Simulation summary

DFT (PBEsol) gives a neutral strontium vacancy defect (Vac_Sr) in SrPd2InSi (P4/nmm) (30-atom cell, from the pure elements) a ΔEf of 3.42 eV.
DFT (r2SCAN) predicts that a neutral Ga vacancy (site 3 of 3) in InGaPAs (Pm) (24-atom cell, from the pure elements) (remark: doubtful) has a ΔEf of 4.18 eV.
HISS gives Sb substituting for Te in Mo2ReS5Te (Cm) (1 in 4) a DOS near EF (about ±0.4 eV) of 0.123 states/eV per atom.
DFT (r2SCAN) gives aluminum replacing silicon (Al_Si) (site 3 of 4) in Pt3Ni3Ge2Si4 (Pmm2) (1 in 16) (remark: doubtful: it includes the strain energy of another functional's geometry) an energy of substitution of -0.77 eV.
DFT (r2SCAN) gives Si substituting for Mo in cubic perovskite BaMoO3 (Pm-3m) (1 in 8) (remark: doubtful) an energy of substitution of -0.47 eV.
DFT (PBEsol) gives Ca6Si2SO (C2/m) a polycrystalline transverse sound velocity of 3.091 km s⁻¹ and a Debye characteristic temperature from elastic data of 358.2 K.
DFT (r2SCAN) predicts that antimony replacing tin (Sb_Sn) (5-fold site) in LaNiAuSn2 (Cmme) (1 in 12) has an energy of substitution of -0.22 eV.
r²SCAN+rVV10 predicts that silver replacing magnesium (Ag_Mg) in AlB2-type magnesium diboride (1 in 24) has a DOS near EF (about ±0.4 eV) of 0.206 states/eV per atom.